First-principles data

At the RPBE level, cubic cadmium fluoride shows a c33 of 146 GPa, a c44 of 10.5 GPa and a c66 of 10.5 GPa. Measurements on it find a C44 of 21.7 GPa (fluorite, single crystal, 300 K, ultrasonic).
At the DFT (PBE) level, natalyite (NaVSi2O6) shows a c33 of 253 GPa, a c44 of 59.1 GPa and a c66 of 87.6 GPa.
At the optB86b-vdW level, rock-salt rubidium fluoride shows a c33 of 65.4 GPa, a c44 of 9.7 GPa and a c66 of 9.7 GPa. In the lab, it shows a C44 of 9.3 GPa (295 K).
At the PBE0 level, thorianite (thorium dioxide) shows a c33 of 384 GPa, a c44 of 79.1 GPa and a c66 of 79.1 GPa. When it is measured, the C44 is 79.7 GPa (cubic, single crystal, 298 K).